Relaxed structures from a DFT study of the reaction O-Ga(NMe2)2* + H2O → O-Ga(NMe2)(OH)* + HNMe2 (co-reactant's ligand exchange; following O-H* + Ga(NMe2)3 → O-Ga(NMe2)2* + HNMe2; the grafted Ga is bonded to one O and one OH of the surface) on α-cristobalite SiO2(101) with 4.9 single silanols per nm²

They can include metastable forms, forms that only their symmetry keeps from distorting, and reference structures, such as a clean host or a free molecule. Many lattices were held, and may come from another functional. Learned potentials proposed many of the starting structures, and made any amorphous part.

A slab (2 C, 1 Ga, 22 H, 1 N, 65 O and 32 Si atoms), relaxed in r2SCAN+rVV10 with the first 40 atoms held:
123
Lattice="12.8567 0 0 -2.0524 12.6918 0 0 0 25" pbc="T T F"
H 7.08 2.814 6
H 3.353 5.987 6
H -0.375 9.16 6
H 8.755 12.333 6
H 1.73 0.184 6.474
H 10.859 3.357 6.474
H 7.132 6.53 6.474
H 3.405 9.703 6.474
O 5.86 1.102 7.332
O 2.133 4.275 7.332
O 11.262 7.448 7.332
O 7.535 10.621 7.332
Si 6.589 2.542 7.355
Si 2.862 5.715 7.355
Si -0.866 8.888 7.355
Si 8.264 12.061 7.355
Si 2.254 0.294 7.843
O 9.266 0.518 7.774
Si 11.383 3.467 7.843
O 5.539 3.691 7.774
Si 7.656 6.64 7.843
O 1.812 6.864 7.774
Si 3.929 9.813 7.843
O 10.942 10.037 7.774
O 0 2.816 7.898
O 9.129 5.989 7.898
O 5.402 9.162 7.898
O 1.675 12.335 7.898
Si 5.232 0.017 8.345
O 2.383 1.84 8.29
Si 1.505 3.19 8.345
O 11.512 5.013 8.29
Si 10.634 6.363 8.345
O 7.785 8.186 8.29
Si 6.907 9.536 8.345
O 4.058 11.358 8.29
O 7.806 2.577 8.414
O 4.078 5.75 8.414
O 0.351 8.923 8.414
O 9.48 12.096 8.414
Si 10.775 11.238 8.842
Si 9.11 1.717 8.859
O 10.408 2.68 8.865
Si 5.378 4.893 8.855
O 6.682 5.845 8.869
Si 1.649 8.068 8.857
O 2.957 9.017 8.866
O -0.775 12.191 8.868
O 5.297 0.666 9.817
O 1.519 3.828 9.824
O 10.653 7.002 9.828
O 6.916 10.166 9.833
O 10.519 10.646 10.317
O 8.975 1.128 10.359
O 5.175 4.331 10.363
O 1.44 7.521 10.364
O 1.847 11.627 11.201
Si 4.657 0.358 11.257
O 0.107 2.164 11.312
Si 0.875 3.584 11.273
O 9.267 5.324 11.279
Si 10.019 6.758 11.291
O 5.529 8.497 11.306
Si 6.314 9.918 11.309
O 3.594 1.548 11.584
O -0.131 4.781 11.642
O 8.989 7.944 11.653
O 5.296 11.109 11.699
Si -1.745 10.816 11.808
Si 9.461 1.333 11.897
Si 5.706 4.506 11.886
Si 1.953 7.709 11.892
O -0.274 10.167 11.876
O 7.178 3.887 12.063
O 3.424 7.067 12.052
O 10.935 0.722 12.177
O -1.589 12.377 12.209
O 9.571 2.904 12.258
O 2.096 3.614 12.348
O 5.769 6.051 12.339
O 2.077 9.257 12.341
Si 1.213 10.631 12.329
O 5.8 0.429 12.392
Si 12.498 1.062 12.415
Si 8.715 4.267 12.381
O 11.2 6.789 12.396
Si 4.954 7.446 12.403
O 7.504 9.939 12.4
Si 3.399 2.724 12.655
O 8.398 0.571 12.843
O 4.695 3.645 12.842
Si -0.351 5.923 12.775
Si 8.825 9.09 12.797
O 10.119 10.062 12.831
Si 5.068 12.264 12.818
O 0.932 6.9 12.856
O 1.225 11.365 13.74
O 0.052 1.652 13.879
O 8.812 4.896 13.872
O 5.181 8.035 13.901
O 2.96 1.963 14.096
H 4.924 8.947 14.088
H 1.985 2.087 14.17
H 9.688 5.136 14.2
O -0.679 5.214 14.205
H -0.374 4.309 14.332
O 8.698 8.472 14.285
O 4.807 11.572 14.251
H 0.485 0.982 14.546
H 7.907 7.959 14.478
H 4.115 11.985 14.813
Ga 3.148 0.043 14.885
H -1.191 10.944 14.965
N 1.414 0.183 15.623
O 4.786 0.15 15.642
C -1.323 11.591 15.833
H 10.459 11.762 15.969
H 4.971 0.964 16.118
H 1.806 1.994 16.644
H -0.952 11.062 16.722
C 1.303 1.036 16.81
H 0.247 1.247 17.019
H 1.735 0.572 17.707
